formula, space group, theory, result
LiScTe2, I4_1/amd, DFT (r2SCAN), calculated density 4.90 g/cm3; formation energy ΔE_cp relative to the most competing phases 57 meV/atom; E_coh per atom 3.87 eV atom⁻¹
MgHgCd, P4mm, DFT (r2SCAN), "photon-energy span of the hyperbolic band 0.00 eV; chroma C* 1; color coordinate L* 94; CIE a* -1; b* color value (+ yellow, − blue) -1; minimum principal-axis plasma energy ħω_p,min 8.39 eV"